Computed values

An O atom (bonded to 1 In, 2 Ga and 1 Zn; 3.30 Å from the defect) at interstitial H (charge -1; as a hydroxyl; nearest metals Ga at 2.5 Å, Ga at 2.6 Å, Ga at 2.9 Å, Ga at 3.0 Å and Zn at 3.2 Å) in non-crystalline In–Ga–Zn oxide with [In]:[Ga]:[Zn] = 1:2:1 was studied in HSE06 on r²SCAN geometries (remark: such values missed their lab check; a learned potential made the glass; metals trap two of the electrons, and in HSE06 such forms are almost never as stable as charge +1), where its ¹⁷O QCC (C_Q) equals 3.11 MHz. An O atom (bonded to 1 In, 1 Ga and 1 Zn; 3.25 Å from the defect) at an O vacancy holding two H (charge 0; as two H on metals; the missing O was bonded to 3 In; nearest metals In at 2.0 Å, In at 2.4 Å, In at 2.5 Å, In at 2.6 Å and In at 3.1 Å) in non-crystalline In–Ga–Zn oxide with [In]:[Ga]:[Zn] = 5:1:6 was studied in r2SCAN (remark: such values missed their lab check; a learned potential made the glass; includes a lasting rearrangement of the glass), where its ¹⁷O QCC (C_Q) equals 3.12 MHz and its asymmetry ηQ of the quadrupole coupling tensor equals 0.58. Within LAK on r²SCAN geometries, an O atom (bonded to 2 In and 2 Zn; 3.34 Å from the defect) at an O vacancy holding two H (charge 0; as two H on metals; the missing O was bonded to 2 Ga and 1 Zn; nearest metals Zn at 1.8 Å, Ga at 2.0 Å, Ga at 2.2 Å, In at 3.6 Å and Zn at 3.7 Å) in amorphous InGaZnO4 quenched at 270 K/ps (remark: such values missed their lab check; a learned potential made the glass; includes a lasting rearrangement of the glass) is found to have a ¹⁷O QCC (C_Q) of -3.06 MHz. Within r2SCAN, an O atom (bonded to 3 Ga; 2.68 Å from the defect) at interstitial H (charge -1; as a hydroxyl; nearest metals Ga at 2.4 Å, Ga at 2.5 Å, Ga at 2.5 Å, Ga at 2.6 Å and Ga at 2.7 Å) in amorphous Ga2O3 (remark: such values missed their lab check; a learned potential made the glass; metals trap two of the electrons, and in HSE06 such forms are almost never as stable as charge +1; includes a lasting rearrangement of the glass) is found to have a ¹⁷O QCC (C_Q) of 5.41 MHz and an asymmetry ηQ of the quadrupole coupling tensor of 0.76. Within LAK on r²SCAN geometries, an O atom (bonded to 1 Ga and 2 Zn at 1.82 to 2.03 Å) in amorphous In-Ga-Zn oxide (In:Ga:Zn = 1:1:2) (defect-free, quenched sample 3) (remark: such values missed their lab check; a learned potential made the glass) is found to have a ¹⁷O QCC (C_Q) of 4.76 MHz. Within LAK on r²SCAN geometries, an O atom (bonded to 1 In and 2 Ga at 1.84 to 2.03 Å) in amorphous In-Ga-Zn oxide (In:Ga:Zn = 2:2:1) (defect-free, quenched sample 1) (remark: such values missed their lab check; a learned potential made the glass) is found to have a ¹⁷O QCC (C_Q) of 4.56 MHz. An O atom (bonded to 1 Ga and 3 Zn at 1.86 to 2.16 Å) in amorphous Ga-Zn oxide (Ga:Zn = 1:2) (defect-free, quenched sample 2) was studied in HSE06 on r²SCAN geometries (remark: such values missed their lab check; a learned potential made the glass), where its ¹⁷O QCC (C_Q) equals 2.10 MHz. An O atom (bonded to 2 In and 1 Ga; 1.89 Å from the defect) at interstitial H (charge +1; as a hydroxyl; nearest metals In at 2.4 Å, Ga at 2.6 Å, In at 2.7 Å, In at 2.9 Å and Ga at 3.2 Å) in amorphous indium gallium oxide with an atomic In:Ga ratio of 3:1 was studied in LAK on r²SCAN geometries (remark: such values missed their lab check; a learned potential made the glass), where its ¹⁷O QCC (C_Q) equals 2.58 MHz. Within LAK on r²SCAN geometries, an O atom (bonded to 1 In and 3 Zn; 3.20 Å from the defect) at interstitial H (charge -1; as a hydroxyl; nearest metals Zn at 2.3 Å, Zn at 2.6 Å, Zn at 2.6 Å, Zn at 2.6 Å and Zn at 2.7 Å) in amorphous indium zinc oxide with an atomic In:Zn ratio of 1:2 (remark: such values missed their lab check; a learned potential made the glass; it may ionize in a larger cell; metals trap two of the electrons, and in HSE06 such forms are almost never as stable as charge +1; the sign means little, as η is near 1) is found to have a ¹⁷O QCC (C_Q) of -2.40 MHz. An O atom (bonded to 2 Ga and 1 Zn; 3.98 Å from the defect) at interstitial H (charge +1; as a hydroxyl; nearest metals Ga at 2.6 Å, Zn at 2.6 Å, Ga at 2.6 Å, Ga at 2.9 Å and Ga at 3.3 Å) in non-crystalline In–Ga–Zn oxide with [In]:[Ga]:[Zn] = 2:3:1 was studied in LAK on r²SCAN geometries (remark: such values missed their lab check; a learned potential made the glass), where its ¹⁷O QCC (C_Q) equals -4.05 MHz. An O atom (bonded to 2 In and 2 Zn at 1.95 to 2.26 Å) in non-crystalline In–Ga–Zn oxide with [In]:[Ga]:[Zn] = 3:2:1 (quenched, defect-free, sample ID 1) was studied in HSE06 on r²SCAN geometries (remark: such values missed their lab check; a learned potential made the glass; the sign means little, as η is near 1), where its ¹⁷O QCC (C_Q) equals -1.11 MHz. Within r2SCAN, an O atom (bonded to 1 In and 2 Ga; 3.67 Å from the defect) at interstitial H (charge -1; as a hydroxyl; nearest metals Ga at 2.5 Å, In at 2.6 Å, Ga at 2.7 Å, In at 2.7 Å and In at 3.5 Å) in amorphous indium gallium oxide with an atomic In:Ga ratio of 1:2 (remark: such values missed their lab check; a learned potential made the glass; metals trap two of the electrons, and in HSE06 such forms are almost never as stable as charge +1; includes a lasting rearrangement of the glass) is found to have a ¹⁷O QCC (C_Q) of 4.56 MHz and an asymmetry ηQ of the quadrupole coupling tensor of 0.73. An O atom (bonded to 1 In and 2 Ga; to 2 In and 2 Ga without the defect; 2.98 Å from the defect) at an O vacancy (charge +2; the missing O was bonded to 2 In and 2 Ga; nearest metals Ga at 2.0 Å, In at 2.4 Å, In at 3.0 Å, Ga at 3.1 Å and In at 3.3 Å) in amorphous indium gallium oxide with an atomic In:Ga ratio of 1:5 was studied in r2SCAN (remark: such values missed their lab check; a learned potential made the glass; includes a lasting rearrangement of the glass), where its ¹⁷O QCC (C_Q) equals 5.19 MHz and its asymmetry ηQ of the quadrupole coupling tensor equals 0.30. An O atom (bonded to 3 Zn; to 1 In and 3 Zn without the defect; 1.92 Å from the defect) at interstitial H (charge -1; as a hydroxyl; nearest metals Zn at 2.2 Å, In at 2.6 Å, Zn at 2.9 Å, In at 3.1 Å and In at 3.1 Å) in amorphous indium zinc oxide with an atomic In:Zn ratio of 2:1 was studied in HSE06 on r²SCAN geometries (remark: such values missed their lab check; a learned potential made the glass; the structure isn't a minimum in HSE06; it may ionize in a larger cell; metals trap two of the electrons, and in HSE06 such forms are almost never as stable as charge +1; includes a lasting rearrangement of the glass), where its ¹⁷O QCC (C_Q) equals 3.53 MHz. An O atom (bonded to 3 In and 1 Zn; 2.87 Å from the defect) at an O vacancy holding one H (charge +1; as H on metal; the missing O was bonded to 1 In, 1 Ga and 2 Zn; nearest metals In at 1.9 Å, Zn at 2.0 Å, Zn at 2.1 Å, Ga at 2.2 Å and Ga at 3.6 Å) in non-crystalline In–Ga–Zn oxide with [In]:[Ga]:[Zn] = 2:1:1 was studied in LAK on r²SCAN geometries (remark: such values missed their lab check; a learned potential made the glass), where its ¹⁷O QCC (C_Q) equals -1.75 MHz. Within r2SCAN, an O atom (bonded to 2 Ga and 1 Zn at 1.83 to 1.96 Å) in non-crystalline In–Ga–Zn oxide with [In]:[Ga]:[Zn] = 1:3:6 (quenched, defect-free, sample ID 1) (remark: such values missed their lab check; a learned potential made the glass) is found to have a ¹⁷O QCC (C_Q) of 6.14 MHz and an asymmetry ηQ of the quadrupole coupling tensor of 0.21. Within r2SCAN, an O atom (bonded to 4 Zn; 3.38 Å from the defect) at an O vacancy (charge 0; the missing O was bonded to 1 Ga and 2 Zn; nearest metals Ga at 1.5 Å, Zn at 1.7 Å, Zn at 1.7 Å, Zn at 3.4 Å and Zn at 3.4 Å) in non-crystalline In–Ga–Zn oxide with [In]:[Ga]:[Zn] = 1:1:4 (remark: such values missed their lab check; a learned potential made the glass) is found to have a ¹⁷O QCC (C_Q) of -2.26 MHz and an asymmetry ηQ of the quadrupole coupling tensor of 0.74. An O atom (bonded to 2 In, 1 Ga and 1 Zn; 3.73 Å from the defect) at interstitial H (charge -1; as a hydroxyl; nearest metals Zn at 2.5 Å, Zn at 2.6 Å, In at 2.7 Å, In at 2.9 Å and Zn at 2.9 Å) in non-crystalline In–Ga–Zn oxide with [In]:[Ga]:[Zn] = 2:1:3 was studied in LAK on r²SCAN geometries (remark: such values missed their lab check; a learned potential made the glass; it may ionize in a larger cell; metals trap two of the electrons, and in HSE06 such forms are almost never as stable as charge +1), where its ¹⁷O QCC (C_Q) equals -2.85 MHz. Within HSE06 on r²SCAN geometries, an O atom (bonded to 1 Ga and 2 Zn at 1.82 to 2.05 Å) in non-crystalline In–Ga–Zn oxide with [In]:[Ga]:[Zn] = 1:3:2 (quenched, defect-free, sample ID 3) (remark: such values missed their lab check; a learned potential made the glass) is found to have a ¹⁷O QCC (C_Q) of 4.67 MHz. Within HSE06 on r²SCAN geometries, an O atom (bonded to 3 In at 2.06 to 2.18 Å) in amorphous In2O3 (defect-free, quenched sample 3) (remark: such values missed their lab check; a learned potential made the glass) is found to have a ¹⁷O QCC (C_Q) of 3.14 MHz. Within HSE06 on r²SCAN geometries, an O atom (bonded to 3 In and 1 Zn at 2.01 to 2.44 Å) in amorphous In-Ga-Zn oxide (In:Ga:Zn = 5:1:3) (defect-free, quenched sample 3) (remark: such values missed their lab check; a learned potential made the glass) is found to have a ¹⁷O QCC (C_Q) of -2.69 MHz. An O atom (bonded to 1 In and 3 Zn; 3.38 Å from the defect) at an O vacancy (charge +2; the missing O was bonded to 3 In; nearest metals In at 1.9 Å, In at 2.1 Å, In at 2.6 Å, Zn at 2.9 Å and Zn at 3.3 Å) in amorphous indium zinc oxide with an atomic In:Zn ratio of 1:1 was studied in HSE06 on r²SCAN geometries (remark: such values missed their lab check; a learned potential made the glass), where its ¹⁷O QCC (C_Q) equals -2.29 MHz. An O atom (bonded to 2 Ga and 1 Zn; 3.46 Å from the defect) at interstitial H (charge -1; as H on metal; nearest metals Zn at 1.7 Å, Zn at 1.9 Å, Zn at 2.3 Å, Zn at 2.8 Å and Zn at 3.0 Å) in amorphous gallium zinc oxide with an atomic Ga:Zn ratio of 1:1 was studied in HSE06 on r²SCAN geometries (remark: such values missed their lab check; a learned potential made the glass; usually not the lowest form at this charge; includes a lasting rearrangement of the glass), where its ¹⁷O QCC (C_Q) equals -5.27 MHz. An O atom (bonded to 2 In and 1 Ga; 2.80 Å from the defect) at an O vacancy holding one H (charge +1; as H on metal; the missing O was bonded to 1 In, 1 Ga and 1 Zn; nearest metals Ga at 1.8 Å, In at 2.1 Å, Zn at 2.4 Å, In at 3.2 Å and Zn at 3.3 Å) in amorphous In-Ga-Zn oxide (In:Ga:Zn = 4:2:3) was studied in HSE06 on r²SCAN geometries (remark: such values missed their lab check; a learned potential made the glass), where its ¹⁷O QCC (C_Q) equals 4.84 MHz.